First-principles data

Task: estimate the r²SCAN+rVV10 result for C$_{10}$H$_8$Br$_2$CdN$_2$ in Pban, #50.
Answer: closest H–C contact distance 1.08 angstrom, closest N–C contact distance 1.34 angstrom, closest C–C contact distance 1.38 angstrom, closest N–Cd contact distance 2.35 angstrom and closest H–Br contact distance 2.74 angstrom